First-principles data

Formula; Space group; Method; Result; expt.
Mg10PtBi4; I4/m; r2SCAN+rVV10 shifted to the HSE06 gap; "index of refraction at 589 nm for light polarized perpendicular to the c-axis 4.05; index of refraction for c-polarized light (589 nm) 4.24"; -
monoclinic strontium orthoborate; C2/m, no. 12; r2SCAN shifted to the HSE06 gap; "refractive index n for 589 nm light polarised at 5° to the c axis 1.69; refractive index along the b axis at 589 nm 1.73; principal refractive index at 589 nm (axis close to the bc-plane normal) 1.75"; -
monoclinic ThCs₂Te₃; C2/m, no. 12; r2SCAN+rVV10 shifted to the HSE06 gap; "refractive index at 589 nm normal to the ab plane 2.52; refractive index along the b axis at 589 nm 2.64; n (E ∥ a, λ = 589 nm) 2.65"; -
tetragonal CeTl₂S₂Br₂; I4/mmm, no. 139; r2SCAN+rVV10 shifted to the HSE06 gap; "index of refraction at 589 nm for light polarized perpendicular to the c-axis 2.71; index of refraction for c-polarized light (589 nm) 2.65"; -
triclinic C₁₈H₂₆N₄NiO₄; P1̄, no. 2; r2SCAN+rVV10 shifted to the HSE06 gap; "refractive index n for 589 nm light polarised at 29° to the c axis 1.57; 589 nm refractive index along an indicatrix axis inclined at 32° to b 1.73; refractive index at 589 nm in a direction 38° from the a axis 1.84"; -
orthorhombic UPt₃Cs₂Se₆; Fmmm, no. 69; r2SCAN+rVV10 shifted to the HSE06 gap; "n (E ∥ a, λ = 589 nm) 2.93; refractive index along the b axis at 589 nm 2.62; index of refraction for c-polarized light (589 nm) 2.89"; -
triclinic barium hexatitanate; P1̄, no. 2; r2SCAN shifted to the HSE06 gap; "refractive index n for 589 nm light polarised at 33° to the c axis 2.32; refractive index at 589 nm in a direction 50° from the a axis 2.33; 589 nm refractive index along an indicatrix axis inclined at 58° to b 2.39"; -
trigonal Sr₂O₃H₂; P3̄m1, no. 164; r2SCAN+rVV10 shifted to the HSE06 gap; "index of refraction at 589 nm for light polarized perpendicular to the c-axis 1.68; index of refraction for c-polarized light (589 nm) 1.66"; -
CuInGa4Te8; P-42m; r2SCAN+rVV10 shifted to the HSE06 gap; "index of refraction at 589 nm for light polarized perpendicular to the c-axis 3.48; index of refraction for c-polarized light (589 nm) 3.98"; -
monoclinic ordered Ba₀.₅Ca₀.₅I₂; P2/m, no. 10; r2SCAN+rVV10 shifted to the HSE06 gap; "principal refractive index at 589 nm (axis close to the bc-plane normal) 1.93; refractive index along the b axis at 589 nm 1.96; refractive index n for 589 nm light polarised at 5° to the c axis 1.97"; -
rhombohedral AuK₂Rb₃P₂; R3̄m, no. 166; r2SCAN+rVV10 shifted to the HSE06 gap; "index of refraction at 589 nm for light polarized perpendicular to the c-axis 2.59; index of refraction for c-polarized light (589 nm) 3.50"; -
hexagonal Ca₃Mn(SO₄)₂(OH)₆·3H₂O; P6₃/mmc, no. 194; r2SCAN+U shifted to the HSE06 gap; "index of refraction at 589 nm for light polarized perpendicular to the c-axis 1.66; index of refraction for c-polarized light (589 nm) 1.69"; Ca3Mn(SO4)2(OH)6(H2O)3 (despujolsite, P-62c): refractive index = 1.656 (single crystal, at 589 nm, in the basal plane), refractive index = 1.682 (single crystal, at 589 nm, along c)
monoclinic C₁₈H₁₅BrO₃; P2₁, no. 4; r2SCAN+rVV10 shifted to the HSE06 gap; "refractive index n for 589 nm light polarised at 43° to the c axis 1.76; refractive index along the b axis at 589 nm 1.83; refractive index at 589 nm in a direction 32° from the a axis 1.89"; -
triclinic C₁₂H₁₃Br₂N₃Pd; P1̄, no. 2; r2SCAN+rVV10 shifted to the HSE06 gap; "refractive index at 589 nm in a direction 27° from the a axis 1.66; 589 nm refractive index along an indicatrix axis inclined at 27° to b 2.00; refractive index n for 589 nm light polarised at 43° to the c axis 2.06"; -
rhombohedral MgAgK₃Cl₆; R3̄m, no. 166; r2SCAN+rVV10 shifted to the HSE06 gap; "index of refraction at 589 nm for light polarized perpendicular to the c-axis 1.63; index of refraction for c-polarized light (589 nm) 1.65"; -
rhombohedral TaLi₆CsO₆; R3̄m, no. 166; r2SCAN shifted to the HSE06 gap; "index of refraction at 589 nm for light polarized perpendicular to the c-axis 1.88; index of refraction for c-polarized light (589 nm) 1.84"; -